Simulation summary

Calculations on Ca2CuO3 (dicalcium cuprate) [Immm] with vdW-DF2 yield a near-Fermi-level density of states (DOS, window half-width ≈ 0.4 eV) of 0.134 states/eV per atom. Calculations on a neutral Se self-interstitial in V4AlSe8 [F-43m] (26-atom host supercell) with r²SCAN yield a near-Fermi-level density of states (DOS, window half-width ≈ 0.4 eV) of 0.261 states/eV per atom, a degree of spin polarisation around E_F of 49.57 %, a net spin magnetic moment per cell of 12 μB and a maximum atom-resolved spin moment of 1.869 μB. With GGA-PBEsol, we obtain for substitutional In on the Al site in MnAl (manganese aluminum) [P4/mmm] (1/16 substitution) a near-Fermi-level density of states (DOS, window half-width ≈ 0.4 eV) of 0.594 states/eV per atom, a degree of spin polarisation around E_F of -40.64 %, a net spin magnetic moment per cell of 36.41 μB and a maximum atom-resolved spin moment of 2.324 μB. With r²SCAN, we obtain for CaAg2Si2 [Fmmm] a near-Fermi-level density of states (DOS, window half-width ≈ 0.4 eV) of 0.273 states/eV per atom. Calculations on a neutral Nb vacancy (site 2 of 2) in TiNb4WC4 [P-1] (30-atom cell) with r²SCAN yield a near-Fermi-level density of states (DOS, window half-width ≈ 0.4 eV) of 0.373 states/eV per atom. Calculations on a neutral vacant Ir site (next to 12 Ir) in RuIr3 [P4/mmm] (32-atom host supercell) with LDA (VWN) yield a near-Fermi-level density of states (DOS, window half-width ≈ 0.4 eV) of 0.944 states/eV per atom. With SCAN, we obtain for In3Ga2AlN3As3 [Cm] a near-Fermi-level density of states (DOS, window half-width ≈ 0.4 eV) of 0.119 states/eV per atom. Calculations on a neutral Te-on-Y antisite defect (11-fold site) in Y6AlTe2 [P-62m] (27-atom host supercell) with r²SCAN yield a near-Fermi-level density of states (DOS, window half-width ≈ 0.4 eV) of 0.935 states/eV per atom. With GGA-PBEsol, we obtain for a neutral vacant Si site (next to 2 C) in GeSiC [Cm] (36-atom host supercell) a near-Fermi-level density of states (DOS, window half-width ≈ 0.4 eV) of 0.167 states/eV per atom. With TM, we obtain for V2CGe [R3m] a near-Fermi-level density of states (DOS, window half-width ≈ 0.4 eV) of 0.659 states/eV per atom. With HSE, we obtain for a neutral Ba vacancy in BaLaTe2 [R3m] (28-atom cell) a near-Fermi-level density of states (DOS, window half-width ≈ 0.4 eV) of 0.437 states/eV per atom. With vdW-DF-cx, we obtain for Ta2Co [I4/mcm] a near-Fermi-level density of states (DOS, window half-width ≈ 0.4 eV) of 0.926 states/eV per atom. Calculations on Y substituting for Zr (next to 4 Al, 4 Pd and 4 Zr) in Zr3Pd2Al [P4/mmm] (1 in 12) with GGA-PBEsol yield a near-Fermi-level density of states (DOS, window half-width ≈ 0.4 eV) of 0.889 states/eV per atom. With optB88-vdW, we obtain for Ca3Ni7SiGe [R3m] a near-Fermi-level density of states (DOS, window half-width ≈ 0.4 eV) of 0.578 states/eV per atom. With GGA-PBEsol, we obtain for a neutral He interstitial in LaHfGe3 [P6_3/mmc] (30-atom host supercell) a near-Fermi-level density of states (DOS, window half-width ≈ 0.4 eV) of 0.263 states/eV per atom. Calculations on a neutral Zr-on-Hf antisite defect in HfZr2TaN4 [P-6m2] (32-atom host supercell) with HSEsol yield a near-Fermi-level density of states (DOS, window half-width ≈ 0.4 eV) of 0.271 states/eV per atom. With HSE, we obtain for LaRhAl11 [P-1] a near-Fermi-level density of states (DOS, window half-width ≈ 0.4 eV) of 0.324 states/eV per atom. Calculations on Zr2FeSi2 [C2/m] with HSE yield a near-Fermi-level density of states (DOS, window half-width ≈ 0.4 eV) of 0.350 states/eV per atom. Calculations on substitutional Ni on the Fe site in Ta4FeP [P4/mcc] (1/4 substitution) with vdW-DF-cx yield a near-Fermi-level density of states (DOS, window half-width ≈ 0.4 eV) of 0.794 states/eV per atom. Calculations on substitutional Ge on the In site in ScIn2Hf4N7 [C2/m] (1/4 substitution) with GGA-PBEsol yield a near-Fermi-level density of states (DOS, window half-width ≈ 0.4 eV) of 0.181 states/eV per atom. With HSEsol, we obtain for Ga substituting for As in Pt5NiAs [Pmmm] (1 in 4) a near-Fermi-level density of states (DOS, window half-width ≈ 0.4 eV) of 0.398 states/eV per atom, a net spin magnetic moment per cell of 0.000 μB and a maximum atom-resolved spin moment of 1.574 μB. Calculations on substitutional Zn on the Pt site in L12 Pt3In [Pm-3m] (1/24 substitution) with GGA-PBEsol yield a near-Fermi-level density of states (DOS, window half-width ≈ 0.4 eV) of 0.607 states/eV per atom. Calculations on a neutral Te-on-S antisite (site 2 of 4) in In3GaS4Te2 [Cm] (30-atom cell) with AM05 yield a near-Fermi-level density of states (DOS, window half-width ≈ 0.4 eV) of 0.096 states/eV per atom. With r²SCAN-L, we obtain for Y6P2As3Sb [C2/m] a near-Fermi-level density of states (DOS, window half-width ≈ 0.4 eV) of 0.104 states/eV per atom.